Q: What does DFT (r2SCAN) give for AuMnS2 (R-3m, #166) (cell parameters taken from AuCoS2) (remark: doubtful: the cells may be in different spin or electronic states, so their differences needn't come from the stated change)?
A: The lowest zone-centre optic mode frequency (negative when imaginary) is 88.05 1/cm.

Q: What does PBEsol+SOC give for rock salt PbSe (under 2 GPa) (remark: doubtful: the gap is so narrow that the bands may be crossed or inverted)?
A: The computed direct band gap is 0.072 eV.
In the lab, PbSe (rocksalt, Fm-3m) at ambient pressure shows a smallest direct gap of 0.29 eV (300 K).